Calculated properties

Y6ScGaN8 in P2/m
functional: PBEsol
remark: doubtful: the gap is so narrow that the bands may be inverted
electron band mass: 0.18 m0

scandium zinc aluminum oxide (ScZnAlO4) in R3m, -3.6% biaxial strain in the (0001) plane, other dimensions held
functional: PBEsol
electron band mass: 0.44 m0

yttrium scandium indium nitride (Y3Sc2InN6) in Cm
functional: r²SCAN
electron band mass: 0.35 m0

cubic perovskite cesium cadmium fluoride
functional: LDA
electron band mass: 0.38 m0

cadmium chloride in P4_2/mnm
functional: r²SCAN
electron band mass: 0.33 m0

Cu3In2ScO6 in C2/m
functional: PBE
electron band mass: 0.59 m0

lonsdaleite silicon, +1% biaxial strain in the (10-10) plane
functional: LDA
remark: doubtful: the gap is so narrow that the bands may be inverted
electron band mass: 0.27 m0
experiment: unstrained Si (phase not stated): electron mass = 0.19 m_e (light electrons (smaller of two masses))

cadmium magnesium sulfide (Cd2MgS3) in P3m1, +1.2% biaxial strain in the (0001) plane
functional: GLLB-SC
electron band mass: 0.21 m0

gallium aluminum nitride (GaAl2N3) in P3m1, +1.5% biaxial strain in the (10-10) plane
functional: LDA
electron band mass: 0.25 m0

ZnSiN2 in P3m1
functional: PBE
electron band mass: 0.21 m0

cadmium indium aluminum oxide (Cd3InAlO6) in R3m, on the lattice of Zn3InAlO6
functional: revPBE
electron band mass: 0.18 m0

LiAlPF in P6_3mc
functional: PBE
electron band mass: 0.14 m0